Np2OF8 in Immm; r²SCAN+rVV10 shifted to the HSE06 gap; n (E ∥ a, λ = 589 nm) 1.52; refractive index along the b axis at 589 nm 1.63; real part of the refractive index for E ∥ c at 589 nm 1.80
Pt2PTe2 in P63/mmc; r²SCAN+rVV10; mean P Bader volume 16.4 Å3; mean Pt Bader volume 19.1 Å3; mean Te Bader volume 26.0 Å3
CoSb2-type IrN2; DFT-r2SCAN; elastic stiffness C46 -33.9 GPa
MgRhGa in I4mm; DFT-r2SCAN; logarithmic volume derivative of the magnetic moment 1.86; bulk modulus B 96.4 GPa